Computed values

rhombohedral tungsten zirconium carbide WZrC$_2$ (space group R$\bar{3}$m, no. 166) by HSE06 => density of states within about 0.2 eV of the Fermi level 0.224 states/eV per atom, mean Fermi velocity 7.247 10⁵ m/s
rhombohedral Ge$_9$C (space group R3m, no. 160), +1.6% [0001] uniaxial strain, lateral dimensions fixed by r²SCAN => density of states within about 0.2 eV of the Fermi level 0.065 states/eV per atom, energy relative to the unstrained cell 2.976 meV/atom, uniaxial stress, positive in tension 2.841 GPa
YAg3P (space group P4mm) by PBEsol => density of states within about 0.2 eV of the Fermi level 0.380 states/eV per atom, shear modulus (Hill average) 34.33 GPa, Young's modulus (Hill average) 92.33 GPa, elastic constant C11 143.8 GPa, elastic constant C12 91.58 GPa, elastic constant C13 74.99 GPa
hexagonal FeCo$_5$ intermetallic (space group P$\bar{6}$2m, no. 189) by PBEsol+SOC => density of states within about 0.2 eV of the Fermi level 1.047 states/eV per atom, largest spin moment on one atom 2.361 μB, largest orbital moment on one atom, in size 0.081 μB